compound & symmetry & system & theory & remark & result \\
\hline
GaAs & F-43m & Be substituting for Ga at the As core of the full 60° dislocation, Burgers vector 1/2⟨110⟩, line along ⟨110⟩, glide plane (111), core structure: glide set, with a 5/7 ring and a single period, one defect per 16.0 Å of line & DFT (r2SCAN) & this method missed its lab check in Si; includes the potential of a charged line, which depends on the cell & Eb to the dislocation (Eb > 0 attractive), EF − E_VBM = 0.16 eV 0.47 eV; Eb to the dislocation (Eb > 0 attractive), EF − E_VBM = 0.72 eV 0.06 eV \\
Si & Fd-3m & interstitial Mo at the perfect 60° dislocation, Burgers vector 1/2⟨110⟩, line along ⟨110⟩, glide plane (111), core structure: glide set, with a 5/7 ring and its core atoms paired along the line, one defect per 15.4 Å of line & DFT (r2SCAN) & this method missed its lab check & Eb to the dislocation (Eb > 0 attractive), EF − E_VBM = 0.21 eV 0.39 eV; Eb to the dislocation (Eb > 0 attractive), EF − E_VBM = 0.34 eV 0.39 eV \\
Ge & Fd-3m & Hf_Ge at the 90° Shockley partial, Burgers vector 1/6⟨112⟩, line along ⟨110⟩, glide plane (111), core structure: glide set, with the double-period reconstruction, one defect per 16.1 Å of line & HSE06 on r2SCAN geometries & the same calculation in r2SCAN missed its lab check in Si; an electronic state is unsure & Eb to the dislocation (Eb > 0 attractive), EF − E_VBM = 0.04 eV 1.36 eV; Eb to the dislocation (Eb > 0 attractive), EF − E_VBM = 0.61 eV 1.56 eV \\
SiC & P6_3mc & Si-site W impurity at the basal 30° Shockley partial dislocation with C core, 4H polytype, Burgers vector 1/3⟨1-100⟩, line along ⟨11-20⟩, glide plane (0001), core structure: glide set, with its core atoms paired along the line, one defect per 12.3 Å of line & dielectric-dependent r2SCAN hybrid on r2SCAN geometries & the same calculation in r2SCAN missed its lab check in Si & binding energy to the dislocation (positive = attractive) for a mid-gap Fermi level, charge state 0 at the core and +1 in the bulk 1.61 eV \\
AlN & P6_3mc & Ti_Al at the perfect basal screw dislocation, Burgers vector 1/3⟨11-20⟩, line along ⟨11-20⟩, core structure: shuffle set, in the middle of a six-membered ring, one defect per 12.4 Å of line & DFT (r2SCAN) & this method missed its lab check in Si & defect–dislocation interaction energy at defect charge q = +1, with attraction counted as positive 0.70 eV; defect–dislocation interaction energy at defect charge q = 0, with attraction counted as positive 1.40 eV; defect–dislocation interaction energy at defect charge q = -1, with attraction counted as positive 1.97 eV \\
InP & F-43m & Ti substituting for In at the P core of a 30° Shockley partial, Burgers vector 1/6⟨112⟩, line along ⟨110⟩, glide plane (111), core structure: glide set, with its core atoms paired along the line, one defect per 16.7 Å of line & dielectric-dependent r2SCAN hybrid on r2SCAN geometries & the same calculation in r2SCAN missed its lab check in Si & defect–dislocation interaction energy at defect charge q = 0, with attraction counted as positive 0.20 eV \\